Simulation summary

SSe2Y2 in Immm was studied in DFT-PBEsol, where its static dielectric constant equals 17.

A neutral S vacancy (V_S) (site 3 of 4) in As2S4Sr in P1 (supercell size: 35 atoms) was studied in AM05, where its calculated widest gap near the Fermi level equals 1.387 eV and its calculated gap between filled and empty levels equals 1.387 eV.

Al substituting for Cu (Al_Cu) in infinite-layer CuO2Sr (8.33% Al substitution) was studied in hybrid DFT (HSE06), where its density of states within about 0.4 eV of the Fermi level equals 0.129 states/eV per atom.

Ir substituting for Rh in Hf3Rh2Co in P4/mmm (25% Ir) was studied in DFT-PBEsol (remark: doubtful), where its density of states within about 0.4 eV of the Fermi level equals 0.842 states/eV per atom, its net spin moment of the cell equals 0.047 μB and its largest spin moment on one atom equals 0.782 μB.

S substituting for Sn (S_Sn) in antiperovskite Ba3OSn in Pm-3m (1-in-7 replacement) was studied in DFT (r2SCAN), where its lattice constant a equals 5.442 Å, its mean distance from the doped site to its 12 nearest neighbours equals 3.897 Å and its change in volume per atom equals -1.439 %.

In3Ru2Sc3 in P31m was studied in HSE12s, where its density of states within about 0.4 eV of the Fermi level equals 0.535 states/eV per atom.

Within r²SCAN+D3(BJ), a two-dimensional (2D) nanosheet of PdTaTe5 in Cmcm (2-layer) is found to have a mean distance to the nearest neighbour of 2.731 Å, a height between the outermost atoms of 11.27 Å and a mean spacing of the layers of 6.740 Å.

Within DFT-PBEsol, Al2B4SbPAs4 in Cm is found to have a bulk modulus of 104 GPa.

The (101) surface of Nb5Ga3 in I4/mcm (11.3 Å film) was studied in r²SCAN+SOC, where its density of states within about 0.2 eV of the Fermi level equals 0.808 states/eV per atom.

Within hybrid DFT (HSE06), CdCs2GeO2S2 in C2 (remark: doubtful: the cell and its end members may not have kept one structure) is found to have an energy of mixing from Cs2CdGeO4 and Cs2CdGeS4 in the I-4 structure of 43.91 meV/atom.

A neutral Si-on-Rh antisite (5-fold site) in SrRh6Ge3Si in P-6m2 (33-atom cell) was studied in DFT (r2SCAN), where its density of states within about 0.4 eV of the Fermi level equals 0.377 states/eV per atom.

As substituting for Se (As_Se) in ClSbSe in P63mc (1-in-18 replacement) was studied in r²SCAN+D3(BJ) (remark: doubtful: the moment doesn't fit the electron count, so bands are partly filled on this k-mesh), where its calculated widest gap near the Fermi level equals 0.982 eV and its calculated gap between filled and empty levels equals 0.000 eV.

Hf2S2SeTe in Pm was studied in r²SCAN+D3(BJ), where its mean spacing of the layers equals 6.336 Å.

Within DFT (r2SCAN), AgPt4 in R-3m is found to have a density of states within about 0.4 eV of the Fermi level of 1.154 states/eV per atom.

Within HSE12s, Cr substituting for Ti (site 1 of 2) in HfTi2NbN4 in P4mm (1 in 8) is found to have a largest spin moment on one atom of 2.462 μB.

Within DFT (r2SCAN), the (100) surface of NbPd in C2/m (13.6 Å film) is found to have a surface energy of 1.9 J/m².